Computed values

compound & symmetry & system & method & remark & result \\
\hline
(001)-oriented Zr4CuSe4S4 surface & #216 & d_slab = 15.6 Å & DFT (r2SCAN) & - & surface energy σ 0.47 J m⁻² \\
BiNO4 & #39 & 2D form, 2 layers thick & HSE06+D3 & - & mean distance to the closest neighbouring atom 1.565 angstrom; geometric thickness (center to center of the outermost atoms) 19.07 angstrom; mean interlayer distance 10.05 angstrom \\
PbClI & #156 & 2D form, 1-layer & rev-vdW-DF2 & doubtful & E_vac − E_CBM 3.94 eV \\
lanthanum gallium telluride (La2GaTe) & #166 & (11-20) face, d_slab = 10.8 Å & r²SCAN+SOC & - & mean density of states in a window of roughly ±0.2 eV centred on EF 0.629 states/eV per atom \\
α-silver gallate & #166 & Pb replacing Ag, 1-in-7 replacement & DFT-LDA & doubtful & net magnetic moment of the simulation cell (spin only) 0.161 Bohr magnetons; largest single-site spin moment (m_max) 0.027 Bohr magnetons \\
(100)-oriented intermetallic Ti2Co surface & #140 & d_slab = 5.8 Å & PET-MAD-S 1.6 (machine-learned potential) & - & surface energy σ 2.43 J m⁻² \\
chromium titanium zirconium nitride (CrTi2ZrN4) & #160 & - & DFT (r2SCAN) & - & polycrystalline transverse sound velocity 5.389 km/s; elastic-constant Debye temperature TD 825.3 K \\
(100)-oriented intermetallic Zr2InAl surface & #119 & d_slab = 6.2 Å & DFT (r2SCAN) & - & mean distance to the closest neighbouring atom 2.925 angstrom; height difference between the highest and lowest nuclei in the film 4.319 angstrom; shortest interatomic distance 2.869 angstrom \\
lanthanum ruthenium silicide (LaRuSi2) & #11 & Pd replacing Ru, 1-in-8 replacement & DFT (PBEsol) & - & substitution energy -0.12 eV \\
Cd3S2Te & #156 & neutral Cd on the Te site, 24-atom supercell, referenced to the pure elements & r²SCAN+rVV10 & - & formation energy E_f 2.95 eV \\
(100)-oriented Ga3N2P surface & #5 & d_slab = 10.1 Å & hybrid DFT (HSE06) & - & calculated band gap Eg 2.15 eV \\
CaWO4 (calcium tungsten oxide) & #141 & (100) face, d_slab = 11.0 Å & DFT-LDA & - & E_vac − E_CBM 3.55 eV \\
CaGe2As2 & R-3m & - & HSEsol & - & mean density of states in a window of roughly ±0.2 eV centred on EF 0.036 states/eV per atom \\
potassium bismuth selenide (KBiSe2) & #160 & neutral Se-site vacancy (site 2 of 2), 28-atom supercell, referenced to the pure elements & vdW-DF-cx & doubtful: it includes the strain energy of another functional's geometry & formation energy E_f 2.24 eV \\
Ca3Bi2Sb & P-31m & neutral Ca-on-Sb antisite, 36-atom cell, from the pure elements & DFT-LDA & doubtful: it includes the strain energy of another functional's geometry & formation energy E_f 0.51 eV \\
KSrNb2O6F & #71 & Ta replacing Nb, 1-in-8 replacement & DFT (PBEsol) & - & calculated widest band gap in the vicinity of the Fermi level 1.969 eV; calculated energy gap between occupied and unoccupied states 1.969 eV \\
indium gallium phosphide (InGaP2) & #1 & Ru replacing Ga (site 1 of 2), 1-in-8 replacement & DFT (r2SCAN) & - & net magnetic moment of the simulation cell (spin only) 0.994 Bohr magnetons; largest single-site spin moment (m_max) 0.446 Bohr magnetons \\
(110)-oriented intermetallic RhPtNi2 surface & #99 & d_slab = 5.7 Å & vdW-DF2 & - & mean density of states in a window of roughly ±0.2 eV centred on EF 1.794 states/eV per atom; spin polarization near the Fermi level -17.56 %; largest single-site spin moment (m_max) 0.635 Bohr magnetons \\
scandium platinum telluride (Sc6PtTe2) & #189 & - & DFT-LDA & doubtful: it includes the strain energy of another functional's geometry & heat of formation -0.93 eV/atom \\
(001)-oriented intermetallic BaIr4In6 surface & #121 & d_slab = 9.9 Å & r²SCAN+SOC & - & mean density of states in a window of roughly ±0.2 eV centred on EF 0.688 states/eV per atom \\
chalcopyrite cadmium germanium diarsenide & - & Ir replacing Ge, 1-in-8 replacement & DFT (r2SCAN) & - & substitution energy 1.03 eV \\
(001)-oriented intermetallic PtNi2 surface & #63 & d_slab = 9.2 Å & hybrid DFT (HSE06) & doubtful: the cells may be in different spin or electronic states, so their differences needn't come from the stated change & magnetic moment per atom 0.81 μ_B/atom \\
Ba4ScPb3O12 & Im-3m & As substituting for Pb, 1 in 6 & DFT (PBEsol) & - & mean density of states in a window of roughly ±0.4 eV centred on EF 0.500 states/eV per atom \\
copper iron cobalt germanide (CuFeCoGe2) & #51 & - & DFT (PBEsol) & - & a-axis length 4.893 angstrom; unit-cell edge length b 3.856 angstrom; lattice constant c 6.587 angstrom; density 8.647 g/cm3; mean distance to the closest neighbouring atom 2.373 angstrom; average bond length from Ge to its 6 closest atoms 2.423 angstrom \\
yttrium platinum phosphide (YPt3P) & #6 & neutral Pt-site vacancy (12-fold site), 30-atom supercell, referenced to the pure elements & hybrid DFT (HSE06) & doubtful: it includes the strain energy of another functional's geometry & formation energy E_f 2.12 eV \\
magnesium aluminum bismuth oxide (Mg2AlBiO6) & #146 & neutral Mg-site vacancy (site 2 of 2), cell size N_atoms = 40 & DFT (r2SCAN) & - & net magnetic moment of the simulation cell (spin only) 2 Bohr magnetons; largest single-site spin moment (m_max) 0.376 Bohr magnetons \\
(100)-oriented intermetallic Pt5Cu4 surface & #139 & d_slab = 8.1 Å & DFT (PBEsol) & - & surface energy σ 2.00 J m⁻² \\
calcium bismuth sulfide (CaBi2S4) & - & 2D form & WC & - & E_vac − E_CBM 4.99 eV \\
zirconium bismuth arsenide (Zr6Bi2As) & #157 & - & OFR2 & - & mean density of states in a window of roughly ±0.4 eV centred on EF 0.831 states/eV per atom \\
CdZn4S2Se3 & #160 & - & Stillinger-Weber (force field) & without LO-TO splitting & highest Γ-point phonon frequency 434 cm⁻¹ \\
LiBa4Ta3O12 & Im-3m & neutral Ba vacancy, 40-atom cell, from the pure elements & PET-OMat-S (machine-learned potential) & - & formation energy E_f 7.99 eV \\
Pd5Au & Cmmm & (100) surface, 7.8 Å film & hybrid DFT (HSE06) & - & E_vac − EF 5.21 eV \\